cubic Pd₄Sb₁₂Sr (Im3̄, cubic); r²SCAN+rVV10; shear modulus μ 23.3 GPa; E-modulus 63.7 GPa; negative ratio of transverse to axial strain 0.37; density 7.56 g/cm3; bulk modulus of elasticity 79.8 GPa; universal anisotropy 0.81
trigonal Cs₂GdHoSe₄ (P3̄m1, trigonal); HSE06 (remark: 4f levels left out); calculated direct band gap 2.65 eV
tetragonal AuRu₂Zn₉ (P4/mmm, tetragonal); r2SCAN; Fermi-level density of states 0.34 per eV per atom
monoclinic Cl₇Fe₂Li₂ (C2/m, monoclinic); r²SCAN+U+rVV10; hole effective mass at 6° from the c axis 2.1 mₑ; hole effective mass at 6° from the normal to the bc plane 38 mₑ
orthorhombic CaNiRh (Imma, orthorhombic); r2SCAN; product of resistivity and electron mean free path along the least favourable axis 18.2 ×10⁻¹⁶ Ω m²
Bi2CoRhO6 (P21/c); r²SCAN+U; bulk modulus B 117 GPa
hexagonal BaNi₃Sn₂ (P6₃/mmc, hexagonal); r2SCAN; shortest Ni–Sn distance 2.49 Å; nearest-neighbour Ni–Ni distance 2.61 Å; shortest Ba–Sn distance 3.48 Å
monoclinic PrSe₆Tl₃Tm₂ (C2/m, monoclinic); r²SCAN+rVV10; energy separation ΔE to the next valence band 1.01 eV
monoclinic K₃NaSn₂Zn₂ (Pm, monoclinic); r²SCAN + SOC; valence-band spin splitting 0.00 meV; energy separation of the spin-split conduction bands 12 meV
monoclinic KF·4H₂O (P2₁/c, monoclinic); HSE06; calculated direct band gap 7.29 eV; calculated E_gap with SO coupling 7.26 eV
triclinic C₆H₆CdN₄O₄ (P1̄, triclinic); r²SCAN+rVV10; hole mass 7° off [011] 4.1 mₑ; hole mass 19° off [011̄] 7.2 mₑ; hole effective mass at 8° from the normal to the bc plane 17 mₑ
CaY6S8 (Fm-3m); r2SCAN; unscreened Drude plasma energy 4.72 eV; first (lowest) plasmon energy 2.19 eV; transparency window width above the plasmon energy 1.47 eV; −Re(ε)/Im(ε) at a wavelength of 633 nm 1.3; total solar absorptance of an opaque surface 46 %; luminous transmittance T_lum for a 10 nm thin film 89 %